Computed values

- orthorhombic intermetallic HfNb2Mn (No. 71): MACE-MPA-0 (machine-learned potential) bulk elastic modulus 150 GPa
- rhombohedral Ba4SSe3 (No. 166): HSE06 computed Eg 2.90 eV
- tetragonal CuFr5O2Te (No. 123): PBEsol min. optical phonon freq. at Γ (imag. as negative) 24.42 cm^-1
- monoclinic Ga2AsSb (No. 8), uniaxial strain ∥ [100]: -3%: PET-OMat-S (machine-learned potential) atomic volume 26.3 Å3/atom
- hexagonal rubidium beryllium phosphide RbBeP (No. 187), fixed RbBeAs cell: DD-RSH-CAM computed Eg 2.00 eV
- monoclinic SnSbTe3 (No. 11): r2SCAN+rVV10 crystal density 6.391 g/cm³, nearest-neighbor distance averaged over all atoms 3.000 Å, unit cell dimension a 7.303 Å, cell length b 4.260 Å, unit cell dimension c 10.41 Å, β angle of the conventional unit cell 90.52 degrees
- cubic rubidium gallium hydride RbGaH4 (No. 216), fixed CsGaH4 cell: r2SCAN static relative permittivity 8.2
- trigonal Al2GaPAs2 (No. 156), under 4 GPa pressure: r2SCAN min. optical phonon freq. at Γ (imag. as negative) 64.33 cm^-1, κl,avg (300 K) 40.47 W m⁻¹ K⁻¹, phonon thermal conductivity κph in the plane normal to c at 300 K 45.67 W m⁻¹ K⁻¹, phonon thermal conductivity along the c-axis at 300 K 30.07 W m⁻¹ K⁻¹, average lattice thermal conductivity of the isotopically pure crystal at 300 K 40.97 W m⁻¹ K⁻¹
- InGa2AlSb4 (P3m1): HSEsol computed smallest direct gap 0.519 eV
- Rh4Zn3Al (I4/mmm): SevenNet-l3i5 (machine-learned potential) atomic volume 13.9 Å3/atom
- HfVSi2O7 (C2): PBEsol formation energy from the elements -2.78 eV atom⁻¹
- epsilon-SnAg3 (No. 59), uniaxial strain ∥ [010]: -0.75%: r2SCAN (remark: without LO-TO splitting) highest optical phonon frequency at Γ 152 cm^-1
- hexagonal boron nitride (No. 187), under 3 GPa pressure: r2SCAN+rVV10 min. optical phonon freq. at Γ (imag. as negative) 73.10 cm^-1
- Ni2CuAl (I4/mmm), -0.5% biaxial strain in the (001) plane: LDA atomic volume 10.8 Å3/atom
- orthorhombic PbSn2SiO8 (No. 65): LDA (remark: doubtful: it includes the strain energy of another functional's geometry) formation energy from the elements -2.00 eV atom⁻¹
- Li2BeSiTe4 (I-4), at 6 GPa: r2SCAN (remark: without LO-TO splitting) highest optical phonon frequency at Γ 510 cm^-1
- Cu4AlGaS6 (Cm): HSE06 atomic volume 18.5 Å3/atom
- tetragonal cadmium mercury telluride Cd3Hg2Te5 (No. 119): MS1 computed Eg 0.16 eV
- tetragonal rubidium manganese iodide Rb2MnI4 (No. 139), (001) biaxial strain, ε = -0.75%: HSE06 atomic volume 43.9 Å3/atom
- half-Heusler RhZrSb: PBEsol atomic volume 20.4 Å3/atom
- orthorhombic PbSnSeTe (No. 31): rVV10 formation energy from the elements -0.39 eV atom⁻¹
- orthorhombic intermetallic ZrPd3Au2 (No. 65), (001) in-plane biaxial strain of +2%, no out-of-plane cell relaxation: EAM (force field) min. optical phonon freq. at Γ (imag. as negative) 66.45 cm^-1
- rutile GeO2 (P42/mnm), +2% biaxial strain in the (110) plane: LDA energy difference ΔE with respect to the unstrained lattice 14.26 meV per atom, avg. in-plane stress (+ = tension) 11.61 GPa
- CuSiAsS (R3m): PET-OMAD-S (machine-learned potential) VRH shear modulus G 37.72 GPa, VRH Young's modulus 98.16 GPa, C11 142.5 GPa, C12 61.30 GPa, C13 42.49 GPa, C33 163.0 GPa